Computed values

| formula | space group | system | theory | remark | result |
|---|---|---|---|---|---|
| short-circuited Cr(001)/PbZr0.5Ti0.5O3(001)/Cr(001) capacitor with a tetragonal P4mm film | - | 17 cation planes thick, ending in (Zr,Ti)O2, ordered alloy, bcc Cr strained to fit the film, abrupt single-domain model, at the interface that the polarization points toward | r²SCAN+rVV10 | not checked against measurements | distance from the film's outermost cations to the electrode's first plane 1.78 Å; buckling of the electrode's first plane 0.00 Å; Bader charge of the nearer half of the electrode 1.35 e/nm²; mean Bader charge of the film's outermost O -1.30 e; greatest height of the film's O beyond its outermost cations -0.22 Å |
| adsorbate-free Cu (111) facet | - | C atom (in CH3Al; bonded to 3 H and Al) of the adsorbed product of the step AlMe2* → AlMe* + Me* (earlier: AlMe3 monomer dissociates at its bond to Me), at a coverage of 1.14/nm² | r²SCAN ΔSCF on r²SCAN+rVV10 geometries | its lab check passed, but had no case like this; the product may have lower forms; the hole is probably overscreened in this small cell | core-level C 1s binding energy (from the Fermi level, calibrated to one measured line) 283.84 eV |
| rock-salt MgO | - | B_{Mg}-V_{Mg} pair, charge 0, spin 1/2, about Cs symmetry, nucleus: B with 3 O at 1.39 to 1.45 Å and 2 Mg at 2.40 Å, part of the defect, 3.34 Å from the atom with the most spin | DD-PBE0 on HSE06 geometries | HSE06, which gave the structure, may spread the hole too far | isotropic ¹¹B hyperfine coupling a -0.78 MHz; axial ¹¹B hyperfine coupling b (A∥ = a + 2b) 0.61 MHz; quadrupole coupling eQVzz/h of ¹¹B 3.54 MHz; net spin on the atom (in its Voronoi cell) -0.001 electrons |
| Bi solute atom in the [001]-tilt Σ5 (310) symmetric grain boundary of bcc Mo | - | Mo substitutional site, 2.1 Å off the boundary plane, 1 solute/0.78 nm² | r2SCAN | this method missed its lab check | segregation energy from a substitutional site in bulk Mo (negative if bound) -0.62 eV |
| Ga vacancy near the interface of a SiO2 layer on a GaN(1-100) substrate | - | 0.6 angstroms inside the GaN from interface 2, at a site with 3 N and 1 O bonds | TASK | one site in one model; includes a wider rearrangement of the stack; the carrier is trapped on other atoms nearby; not converged with the cell's size; the same calculation in HSE06 missed its lab check | transition level above valence band of GaN (+3/+1) 0.37 eV; transition level above valence band of GaN (+1/0) 2.58 eV |
| V_As centre in the near-interface region of Al2O3 on cation-terminated In0.5Ga0.5As(001) | - | IF 1, upper cation-terminated (001) In0.5Ga0.5As face against Al2O3, depth 7.9 Å in In0.5Ga0.5As, NN: 2 Ga, 2 In | r2SCAN | one site in one model; one charge is only metastable; not converged with the cell's size; the same calculation in HSE06 missed its lab check | transition level above valence band of In0.5Ga0.5As (+1/-1) 0.47 eV; transition level above valence band of In0.5Ga0.5As (0/-1) 0.45 eV; transition level above valence band of In0.5Ga0.5As (-1/-2) 0.86 eV |
| α-Al2O3 | R-3c | C_{O}-Ge_{Al} pair, charge +1, spin 1, about C1 symmetry, nucleus: O with 4 Al at 1.86 to 2.00 Å, 2.68 Å from the atom with the most spin | HSE06 | - | isotropic ¹⁷O hyperfine coupling a -12.1 MHz; axial ¹⁷O hyperfine coupling b (A∥ = a + 2b) -3.78 MHz; quadrupole coupling eQVzz/h of ¹⁷O 2.20 MHz; field-gradient asymmetry η 0.48; net spin on the atom (in its Voronoi cell) 0.044 electrons; net s spin on the atom (in its PAW sphere) 0.003 electrons |
| the aqueous cleavage of the Sn-O bond of Sn(OH)3-OSn(OH)3 (a cluster model of SnO2) by H3PO4 | - | 6 further explicit waters, etchant at 1 mol/L, a path on which the metal first binds the new group | ωB97M-V/C-PCM//B3LYP-D4 | this method missed its lab check; the change with temperature is unreliable; the metal has fewer neighbors than in many solids, so may react far more easily than its film; the metal may hold too few waters; ωB97M-V's barriers on metals are below measured ones; forms with a further bridge, which can be much lower, were left out | log10 of the Eyring rate per bond in s⁻¹ (80 °C, 1 mol/L of etchant) 4.0; log10 of the Eyring rate per bond in s⁻¹ (160 °C, 1 mol/L of etchant) 5.8 |
| hydroxylated bixbyite In2O3(111) with 3.4 bridging OH/nm² | - | reaction O-H* + GaMe3 → O-GaMe2* + CH4 (first ligand exchange), surface supercell of 1.78 nm² | r²SCAN+rVV10 | not checked against measurements | adsorption energy before reaction (negative if bound) -1.54 eV; reaction energy (from the separated reactants to the separated products) -1.56 eV; reaction energy (from the separated reactants to the separated products, at the best site found) -2.15 eV; reaction energy (from the separated reactants to the adsorbed products, before desorption) -1.78 eV; desorption energy of the gaseous product 0.22 eV |
| the gas-phase protolysis PtF6 + CH3OH → Pt(CH3O)F5 + HF | - | - | PBE0-D3(BJ)//ωB97X-D3(BJ) | the same calculation in ωB97M-V missed its lab check on transition metals' reaction enthalpies; a species has a lower, rearranged form; strong spin-orbit coupling is left out | reaction enthalpy at 298 K -144.6 kJ/mol |
| splitting of H2* into 2 H* on Al-terminated Al3Ta(110) with Al precoverage of 17.2 per nm² | - | A = 1.4 nm² | rev-vdW-DF2 | - | H-H distance in the transition state (breaking bond) 1.33 Å; magnitude of the transition state's imaginary frequency (rigid slab) 1072 cm-1; net Bader charge on the adsorbate in the transition state -1.00 e; zero-point correction to the forward barrier -0.08 eV |
| the aqueous cleavage of the Si-O bond of SiF3-OTi(OH)3 (a cluster model of a silicate of Ti) by HF2⁻ | - | 3 further explicit waters, etchant at 1 mol/L, associative path | LC-ωPBE-D3(BJ)/SMD//B3LYP-D4 | this method missed its lab check; the metal has fewer neighbors than in many solids, so may react far more easily than its film; the metal may hold too few waters; forms with a further bridge, which can be much lower, were left out | Gibbs energy barrier at 25 °C (largest rise from the reactants or any minimum reached first) 57.0 kJ/mol; log10 of the Eyring rate per bond in s⁻¹ (25 °C, 1 mol/L of etchant) 2.8 |
| the aqueous cleavage of the Si-N bond of SiF3-N(CH3)SiH3 (a cluster model of SiCN) by HF with H3O⁺ | - | 3 further explicit waters, etchant at 1 mol/L, its parts already together, an alternative to the lowest path found, associative path | ωB97M-V/SMD//B3LYP-D4 | this method missed its lab check; rough, as a constrained structure stands in for a saddle; ωB97M-V's Si-N barriers are far below those from measured etch rates | Gibbs energy barrier at 25 °C (largest rise from the reactants or any minimum reached first) 54.2 kJ/mol |
| the gas-phase ion-pair formation e⁻ + W(CO)5(SMe2) → W(CO)4(SMe2)⁻ + CO⁺ + e⁻ | - | - | PBE0-D3(BJ)//ωB97X-D3(BJ) | not checked against measurements | thermochemical threshold energy at 0 K 14.40 eV |
| H interstitial in amorphous In-Ti-O (In:Ti = 5:1) | - | sample-averaged, EF = CBM, ½H2 reference | DD-PBE0 | a learned potential made the glass; the activation energy is too high, to judge by measurements on In-Ga-Zn oxides | lowest formation energy plus long-range migration barrier (charge +1) 0.54 eV |
| Ga-Zn-O in the amorphous phase (Ga:Zn at. ratio 1:1) | - | O vacancy holding two H (charge +2) | r2SCAN | not checked against measurements; a learned potential made the glass; without the cell's charged background, about 0.2 eV higher per unit of positive charge; with the core hole its sign may differ; some sites include a lasting rearrangement of the glass | initial-state O 1s binding-energy shift (averaged over the O other than a hydroxyl's within 4 Å of the defect, relative to the same atoms without it, mean over 8 sites) 0.19 eV; initial-state O 1s binding-energy shift (averaged over the O other than a hydroxyl's within 4 Å of the defect, relative to the same atoms without it, lowest of 8 sites) 0.06 eV; initial-state O 1s binding-energy shift (averaged over the O other than a hydroxyl's within 4 Å of the defect, relative to the same atoms without it, highest of 8 sites) 0.31 eV |
| polar orthorhombic (Pca21) Hf0.5Zr0.5O2 with Mg on 3.12% of the cation sites and Ta on 6.25% of the cation sites | - | stress-free, one quasi-random Zr15Hf14Ta2MgO64 cell | r²SCAN+rVV10 | - | volume per cation site 33.28 Å³; mean polar displacement of the anions from their fluorite sites 0.282 Å |
| cubic Y2O3 | Ia-3 | Ti_{Y} center, charge +2, spin 1/2, on the Y site with 6 O at a mean 2.28 Å, about C1 symmetry, nucleus: O with 4 Y at 2.21 to 2.38 Å, 2.75 Å from the atom with the most spin | r²SCAN on HSE06 geometries | - | net spin on the atom (in its Voronoi cell) 0.111 electrons |
| amorphous In-Ga-Zn-O (In:Ga:Zn = 1:3:6) | - | no defects | HSE06 on r²SCAN geometries | such values missed their lab check, which had only other elements; a learned potential made the glass | mean size of the quadrupole coupling C_Q of ¹¹⁵In (mean over 8 quenched samples) 219 MHz; mean size of the quadrupole coupling C_Q of ¹¹⁵In (lowest of 8 quenched samples) 189 MHz; mean size of the quadrupole coupling C_Q of ¹¹⁵In (highest of 8 quenched samples) 278 MHz; scatter (1σ) of the mean size of the quadrupole coupling C_Q of ¹¹⁵In (over 8 quenched samples) 33 MHz |
| first transition state for cleavage of the Si-N bond in the silicon nitride cluster model SiF3-NHSiH3 by aqueous OH⁻ | - | 6 further explicit waters, etchant at 1 mol/L, associative path; at this point: Si-O forms and H transfer | ωB97M-V/SMD//B3LYP-D4 | - | Si-N Wiberg bond order (bond to the leaving group) 0.84; intrinsic atomic orbital charge on the central Si 2.06 e; intrinsic atomic orbital charge on the leaving N -1.21 e; Si-O Wiberg bond order (forming bond) 0.05 |
| cubic Ga7AlAs8 | F-43m | K_{Al} center, ordered phase of the alloy | DD-RSH-CAM | - | distance from the K atom to its nearest neighbour, As (charge 0) 2.82 Å; displacement of the K atom from the lattice site (charge 0) 1.18 Å; distance from the K atom to its nearest neighbour, As (charge -1) 2.80 Å; displacement of the K atom from the lattice site (charge -1) 1.04 Å; distance from the K atom to its nearest neighbour, As (charge -2) 2.86 Å; displacement of the K atom from the lattice site (charge -2) 1.00 Å |
| diamond cubic Si | Fd-3m | Pt_{Si}-Li_{i} pair, μ_tot(q = +1) = 0 μB, μ_tot(q = 0) = 1 μB | DD-r²SCAN | the spin is unsure; such values missed their lab check | vertical emission energy if radiative (electron capture at charge +1) 0.58 eV; vertical photoionization energy (electron release from charge 0) 0.77 eV; vertical emission energy if radiative (hole capture at charge 0) 0.38 eV; vertical photoionization energy (hole release from charge +1) 0.57 eV |
| Cu(hfac)2 adsorbed on Al/Cu-terminated η2-CuAl(001) (axes b < c < a) | - | hfac: hexafluoroacetylacetonate | rev-vdW-DF2 | - | zero-point energy change on adsorption -0.06 eV; net Bader charge on the adsorbate -3.10 e; work function change on adsorption (one adsorbate per 1.48 nm²) 0.83 eV; highest harmonic wavenumber of the adsorbate 3140 cm-1 |
| N_i near the a-HfO2/a-InGaZn4O7 interface | - | 0.6 Å into the amorphous HfO2 from interface 2, bonded to 3 O at charge +5, bonded to 1 Hf + 1 In + 1 O + 1 Zn at charge -1 | HSE06 | one site in one model; this method missed its lab check | isotropic O-17 hyperfine coupling of the atom with the most spin (charge state 0) -42.4 MHz |
| In-Ga-O in the amorphous phase (In:Ga at. ratio 1:5) | - | O atom (bonded to 3 Ga; 3.84 Å from the defect) at an O vacancy (charge +2; the missing O was bonded to 1 In and 2 Ga; nearest metals Ga at 2.4 Å, Ga at 2.6 Å, In at 2.6 Å, In at 3.0 Å and Ga at 3.1 Å) | r2SCAN | not checked against measurements; a learned potential made the glass; includes a lasting rearrangement of the glass; without the cell's charged background, about 0.2 eV higher per unit of positive charge; with the core hole its sign may differ | initial-state O 1s binding-energy shift (relative to its element's mean in the defect-free film) -0.19 eV; initial-state O 1s binding-energy shift (relative to the same atom without the defect) 0.21 eV |
| one Ar atom on free-standing graphene with a divacancy whose 4 rim atoms each carry one H | - | - | transition-state theory on HSE06-D3(BJ) on r²SCAN+rVV10 geometries | not checked against measurements; rough, by a factor of ten or more; no tunnelling | log10 of the rate of crossing the barrier through the sheet in s⁻¹ (per opening, from the gas at 1 bar, 25 °C) -105.3; log10 of the rate of crossing the barrier through the sheet in s⁻¹ (per opening, from the gas at 1 bar, 400 °C) -43.4 |
| cubic BN | F-43m | N_{B} center, charge -1, Cs symmetry, atom: the defect's N, with 2 N as neighbours | r2SCAN | - | on-site force constant (stiffest axis, with all other atoms held) 33.6 eV/Å²; on-site force constant (middle axis, with all other atoms held) 28.8 eV/Å²; on-site force constant (softest axis, with all other atoms held) 15.8 eV/Å² |
| GeO2 with an amorphous structure | - | one triplet O2 molecule, most stable site in a single supercell, center 2.96 Å from the nearest unperturbed host atom, shortest guest–host distance d(O–O) = 2.95 Å | r²SCAN on r²SCAN+rVV10 geometries | not checked against measurements; a learned potential made the glass; the search can miss sites where the gas takes an electron or reacts | solution energy (from the free gas, negative if bound) -0.08 eV |
| gaseous Si2H6 | - | name: disilane | binary-encounter-Bethe (BEB) theory on G0W0 levels//ωB97X-D3(BJ) | this method missed its lab check | peak total electron-impact ionization cross section 9.47 Å² |
| InAlP2 | P-4m2 | Mg on Al's site | HSE06 | may be too deep; not checked against measurements | transition level above valence band (0/-1) 0.16 eV; transition level below conduction band (0/-1) 2.10 eV |
| Ga-Zn-O in the amorphous phase (Ga:Zn at. ratio 2:1) | - | Ga atom (bonded to 4 O; 3.71 Å from the defect) at an O vacancy holding one H (charge +1; as H on metal; the missing O was bonded to 2 Ga and 1 Zn; nearest metals Ga at 1.8 Å, Zn at 2.1 Å, Ga at 2.7 Å, Ga at 3.6 Å and Ga at 3.6 Å) | HSE06 on r²SCAN geometries | such values missed their lab check; a learned potential made the glass | quadrupole coupling C_Q of ⁷¹Ga -16.1 MHz |
| Si-Si scission by HF(aq) (Si model cluster: Si(SiH3)(OH)2-SiH3) | - | plus 4 explicit H2O, etchant conc. 1 M, proceeding associatively on a path other than the lowest found | DLPNO-CCSD(T)/CBS//B3LYP-D4 plus ωB97M-V/SMD solvation | this method missed its lab check | Gibbs energy barrier at 25 °C (largest rise from the reactants or any minimum reached first) 84.1 kJ/mol |